Calculated properties

MnFeTe2 (P-3m1), (10-10) surface, 10.8 Å film; GGA-PBE; maximum local spin moment: 3.619 Bohr magnetons
magnesium nickel fluoride MgNiF$_4$ (Cmmm); GGA-PBE; maximum local spin moment: 1.705 Bohr magnetons
strontium vanadium manganese oxide Sr$_3$VMnO$_8$ (R3m), neutral oxygen vacancy (site 3 of 4), 26-atom cell; GGA-PBEsol (remark: doubtful); maximum local spin moment: 2.819 Bohr magnetons
sodium rhenium iodide Na$_2$ReI$_6$ (R$\bar{3}$), free-standing 2D crystal, 1 layer; PBE0@PBE; maximum local spin moment: 2.198 Bohr magnetons
CsCrS2 (R-3m); LDA; maximum local spin moment: 3.346 Bohr magnetons
Hf$_5$N$_5$O$_2$ (C2/m), vanadium atom occupying a hafnium lattice site (next to 4 N and 2 O), 1 in 15; GGA-PBE (remark: doubtful); maximum local spin moment: 1.292 Bohr magnetons
manganese cobalt fluoride MnCoF$_4$, (100)-oriented slab, about 10 Å thick ({110} on the underlying tetragonal axes); HSE03 (remark: not the ground state); maximum local spin moment: 4.262 Bohr magnetons
silver gallium vanadium telluride Ag$_2$GaVTe$_4$ (I$\bar{4}$); LDA; maximum local spin moment: 1.776 Bohr magnetons